Computed values

| compound | symmetry | case | theory | remark | result | experimental value |
|---|---|---|---|---|---|---|
| Cd1 Mg2 O4 Zn1 | No. 156 | neutral magnesium vacancy (site 2 of 2), periodic cell with 32 atoms | HSE06 | - | calculated widest gap in the density of states around E_F 1.777 eV; calculated occupied-unoccupied gap 0.305 eV; net spin magnetisation per cell 2 Bohr magnetons; maximum local spin moment 0.424 Bohr magnetons | - |
| Ge4 Si7 Sn1 | No. 1 | neutral tin on the silicon site (site 1 of 7), 24-atom cell, chemical potentials of the pure elements | PET-OMAD-S (machine-learned potential) | - | formation energy 0.45 eV | - |
| Re1 S6 W2 | No. 8 | freestanding sheet, 2 monolayers | PBE+D3(BJ) | - | cleavage energy 0.62 J/m² | - |
| Cd1 Cl1 H1 O1 | No. 186 | - | PBEsol | - | unit cell dimension a 3.658 angstrom; unit-cell parameter c 10.21 angstrom | a = 3.67, c = 10.29 Å (E0_3 type) |
| Mo1 Ti1(100) | No. 65 | film 11.1 angstroms in thickness | PBE | - | electron work function 3.69 eV | - |
| Nb1 S2 Se2 Ta1 | No. 12 | freestanding sheet, 2 monolayers | PBE+D3(BJ) | - | electron work function 5.00 eV | - |
| As2 I2 Mo1 Ta1 | No. 8 | - | PBE+D3(BJ) | doubtful | density of states within about 0.2 eV of the Fermi energy 0.385 states/eV per atom | - |
| GaInSb2 | P3m1 | (11-20) surface, 9.1 Å film | PBE | - | average nearest-neighbor distance ⟨d_NN⟩ 2.724 angstrom; extent of the slab's atomic coordinates along the surface normal 7.628 angstrom; shortest interatomic distance 2.655 angstrom | - |
| Ge1 Se1 Sn2 Te2(11-20) | No. 156 | film 4.3 angstroms in thickness | TPSS | doubtful: it includes the strain energy of another functional's geometry | surface energy σ 0.17 J/m² | - |
| Ag3 Zn1(111) | No. 221 | film 11.5 angstroms in thickness | PBEsol | - | electron work function 4.58 eV | - |
| Ge1 Hf1 O8 Si2 | No. 119 | - | SevenNet-l3i5 (machine-learned potential) | - | volume per atom 10.4 A^3/atom | - |
| Ga1 Se1 | - | neutral selenium vacancy in a sheet, periodic cell with 36 atoms | revPBE+D3(BJ) | - | ionisation energy 5.20 eV | - |
| Se4 Sn1 V1 | No. 12 | freestanding sheet, 1-layer slab | PBE+D3(BJ) | - | average nearest-neighbor distance ⟨d_NN⟩ 2.545 angstrom; out-of-plane distance between the outermost atoms 3.160 angstrom; unit cell dimension a 3.501 angstrom; lattice parameter b 6.592 angstrom | - |
| Ga1 In3 Te4 | No. 6 | freestanding sheet, 1-layer slab | HSE06@PBE | - | electron affinity (EA) 3.74 eV | - |
| C3 Ge2 Si3 Sn2 | No. 156 | - | PBE+D3 | doubtful: it includes the strain energy of another functional's geometry | E_f 0.45 eV atom⁻¹ | - |
| Al2 Ga1 In1 P4(11-20) | No. 160 | film 9.8 angstroms in thickness | HSE06+D3(BJ) | - | ionisation energy 5.96 eV | - |
| MgZn2O3 | P3m1 | under +0.75% of biaxial strain in the (0001) plane ({111} on the underlying cubic axes) | PBE | - | unit cell dimension a 3.295 angstrom; unit-cell parameter c 7.933 angstrom | - |
| Al2 S1 Se1 | - | freestanding sheet | PBE+D3(BJ) | doubtful | ionisation energy 6.09 eV | - |
| I4 Li3 Na1 | No. 221 | - | rSCAN | doubtful | m_h* (harmonic average over directions) 0.742 m₀ | - |
| Au1 Cu1 Sn2(010) | No. 44 | film 15.7 angstroms in thickness | PBEsol | - | density of states within about 0.2 eV of the Fermi energy 0.493 states/eV per atom | - |
| Al5 As10 Ga2 In3 | No. 6 | - | PET-OMAD-S+D3(BJ) (machine-learned potential) | - | incompressibility 67 GPa | - |
| CdCl2-type NiI2 | R-3m | neutral I interstitial, 24-atom cell | vdW-DF-cx | - | calculated occupied-unoccupied gap 0.000 eV | - |
| Fe2CoNi | P4/mmm | (110) surface, 4.0 Å film | PBE | - | calculated band gap E_g 0.00 eV | - |
| alpha-La(0001) | - | film 15.2 angstroms in thickness | AM05 | - | electron work function 2.29 eV | La (P63/mmc): work function = 3.3 eV (thermal work function) |